{"formula": "PdAu14Sb", "sg": "Amm2", "case": "121Sb Mössbauer spectrum", "xc": "r2SCAN", "δIS (Sb, rel. to InSb) [mm/s]": -2.14, "Sb Mössbauer quadrupole coupling constant e²qQ [mm/s]": 4.24, "electric field gradient Vzz at Sb [×10²¹ V/m²]": -9.67, "η of the EFG at Sb": 0.45}
{"formula": "BaCu₂Sb₄", "sg": "Fddd, no. 70", "case": "Sb-121 Mossbauer data", "xc": "r2SCAN+rVV10", "δIS (Sb, rel. to InSb) [mm/s]": -0.34, "Sb Mössbauer quadrupole coupling constant e²qQ [mm/s]": 14.02, "electric field gradient Vzz at Sb [×10²¹ V/m²]": -32.0, "η of the EFG at Sb": 0.80}
{"formula": "NaTiSbO₅", "sg": "C2/c, no. 15", "case": "Sb-121 Mossbauer data", "xc": "r2SCAN", "δIS (Sb, rel. to InSb) [mm/s]": 8.81, "Sb Mössbauer quadrupole coupling constant e²qQ [mm/s]": 2.15, "electric field gradient Vzz at Sb [×10²¹ V/m²]": -4.90, "η of the EFG at Sb": 0.25}
{"formula": "Hf₄Bi₂SbP", "sg": "P3̄m1, no. 164", "case": "Sb-121 Mossbauer data", "xc": "r2SCAN", "δIS (Sb, rel. to InSb) [mm/s]": 2.03, "Sb Mössbauer quadrupole coupling constant e²qQ [mm/s]": -1.14, "electric field gradient Vzz at Sb [×10²¹ V/m²]": 2.60, "η of the EFG at Sb": 0.00}